{"compound": "monoclinic In3YO6", "space_group": "Pm", "method": "SevenNet-0 (machine-learned potential)", "remark": "doubtful: the cell and its end members may not have kept one structure", "alloy formation enthalpy from the P21/m parent compounds Y2O3 and In2O3 [meV/atom]": -0.550}
{"compound": "monoclinic InY7O12", "space_group": "Pm", "method": "SevenNet-0 (machine-learned potential)", "remark": "doubtful: the cell and its end members may not have kept one structure", "alloy formation enthalpy from the P21/m parent compounds Y2O3 and In2O3 [meV/atom]": 7.131}
{"compound": "monoclinic yttrium indium oxide (YInO3)", "space_group": "Pm", "method": "SevenNet-0 (machine-learned potential)", "remark": "doubtful: the cell and its end members may not have kept one structure", "alloy formation enthalpy from the P21/m parent compounds Y2O3 and In2O3 [meV/atom]": 13.89}